Calculated properties

We ran r2SCANh on Bi8ScIr7O32 (P1) and found that its calculated band gap is 0.00 eV.
We ran r2SCAN on Hf7Ta (P-6m2) (no spin) and found that its calculated band gap is 0.00 eV.
We ran r2SCAN on YVO4 (I41/amd) and found that its formation energy is -3.29 eV per atom.
We ran HSE06 on BeZnGe2Sb4 (I-42m) and found that its density is 5.47 g/cm³ and its energy above competing phases is 29 meV/atom.
We ran r2SCAN on Zr2Ti3Sn5O15 (Pmm2) and found that its net magnetic moment is 0.00 μB per atom.
When the (21-1) facet of NdVO3 (Pnma) is calculated with r2SCAN+U+rVV10 (remark: 4f levels left out), the ionization potential is 4.31 eV.
We ran r2SCAN on Re3B (Cmcm) and found that its net magnetic moment is 0.00 μB per atom.
When the (11-20) facet of ZrTiAl (P63/mmc) is calculated with r2SCAN, the surface energy is 1.75 J/m².
When interstitial B in Sr3Mg4Si4 (Immm) is calculated with r2SCAN, the volume that one added B atom takes up is 17.8 Å³ and the change of the cell's net moment with one B atom added is 0.00 μB.
We ran r2SCAN+U on ZnMnSnO4 (P4122) and found that its formation energy is -1.90 eV per atom.
When LaIr2Si2 (I4/mmm) is calculated with r2SCAN, from the Fermi surface, the mean plasma frequency is 4.09 eV.
We ran r2SCAN on orthorhombic antiperovskite Ca3GeO (Pnma) and found that its electronic permittivity by r2SCAN is 12.95.
When ordered Ba0.5Ca0.5O2 (P-1) is calculated with r2SCAN, the formation energy is -2.07 eV per atom.
We ran HSE06 on Ca2Ga2Se5 (P-3m1) and found that its calculated band gap is 0.88 eV.
When Ce3Rh4Si4 (Immm) is calculated with r2SCAN (remark: the magnetic order is undecided), the net magnetic moment is 0.22 μB per atom.
When MgCd2Te3 (Cc) is calculated with r2SCAN, the density is 5.03 g/cm³, the energy above competing phases is 2 meV/atom and the cohesive energy is 2.51 eV/atom.
We ran r2SCAN on Ti3Br (Cmcm) (without spin polarization) and found that its density is 5.60 g/cm³, its cohesive energy is 3.94 eV/atom and its states at Fermi level is 0.888 per eV per atom.
When a Si interstitial (Si_i) in ordered Ga1.5Al0.5O3 (P-1) is calculated with the study of a defect (r2SCAN, against HSE06's band edges), the defect's formation energy in mid-gap, under the growth that favours it is 1.90 eV and the interstitial's formation energy in mid-gap, from its element is -0.50 eV.
We ran r2SCAN+D4 on Te (Pm-3m) (no spin) and found that its formation energy is 0.07 eV per atom. As measured, Te (amorphous) has a formation enthalpy of 2.7 kcal/mol (298 K).
When the (113) facet of Ho2PtGa8 (P4/mmm) is calculated with r2SCAN, the surface energy is 0.94 J/m².
When AgHg7As16 (P1) is calculated with r2SCAN+rVV10, the density is 7.28 g/cm³, the energy above competing phases is 68 meV/atom, the cohesive energy is 2.32 eV/atom and the states at Fermi level is 0.28 per eV per atom.
We ran r2SCAN on V2GaN MAX phase (without spin polarization) and found that its density is 6.69 g/cm³, its cohesive energy is 5.10 eV/atom and its states at Fermi level is 0.756 per eV per atom.
We ran r2SCAN+U+rVV10 on the (101) facet of strontium copper tellurate (I4/m) (remark: may be polar) and found that its surface energy is 1.56 J/m².
We ran r2SCAN on Na3CaTbMo4O16 (P-1) and found that its volume is 15.0 Å³ per atom.